Simulation summary

crystal  symmetry  method  bulk modulus K [GPa]
lutetium nickel arsenide (LuNiAs)  P6₃/mmc, hexagonal  r2SCAN meta-GGA  124
Yb4As2O  I4/mmm  r2SCAN meta-GGA  70